Computed values

| Crystal | Space group | Theory | Remark | Highest Γ-point phonon frequency [1/cm] |
|---|---|---|---|---|
| MgHg$_{2}$Te$_{3}$ | P3m1, No. 156 | PET-OMAD-S (machine-learned potential) | without LO-TO splitting | 242 |
| HfPt$_{2}$S$_{2}$Se$_{4}$ | P3m1, No. 156 | r2SCAN+D3(BJ) | without LO-TO splitting | 323 |